| formula | theory | remark | hopping diffusion barrier in the easiest direction [eV] |
|---|---|---|---|
| isolated Cu adatom on Cu(100) with 0.25 ML Cl | GGA-PBEsol | not checked against measurements; the added element's arrangement is assumed | 0.286 |
| single Cu adatom on the Ru(0001) surface whose outermost layer is one-quarter Ni | r2SCAN+rVV10 | not checked against measurements; the program warned about an electronic state; the added element's arrangement is assumed | 0.157 |